DFT results

Q: What does harmonic transition-state theory on r2SCAN+rVV10//rev-vdW-DF2 give for the reaction RuO(acac)* → Ru(acac)* + O* on Ru(10-11) (acac: acetylacetonate) (remark: the same calculation in rev-vdW-DF2 missed its lab check on barriers)?
A: The log10 kf(200 °C) in s⁻¹ is 9.0, the log10 kf(300 °C) in s⁻¹ is 9.7 and the log10 kf(400 °C) in s⁻¹ is 10.2.